Relaxed structures from a DFT study of an ordered alloy with As on 1 of 8 Si sites in Si (Fd-3m); neutral Si7As cell of symmetry P-43m, in shear on (111) along [11-2]

They can include metastable forms, forms that only their symmetry keeps from distorting, and reference structures, such as a clean host or a free molecule. Many lattices were held, and may come from another functional.

The crystal with its guest (Si7As), relaxed in r2SCAN with the lattice free:
{"group": "P-43m", "cell": {"a": 5.457}, "sites": [["As", "1a", 0, 0, 0], ["Si", "3c", 0, 0.5, 0.5], ["Si", "4e", 0.258, 0.258, 0.258]]}
